1. Cd2SiS4 (I-4): r2SCAN+rVV10 net magnetization 0.00 μB per atom
2. LBO (lithium triborate) (Pna21, orthorhombic): HSE06 theoretical energy band gap 8.35 eV; vs experiment: band gap = 7.75 eV (298 K, direct)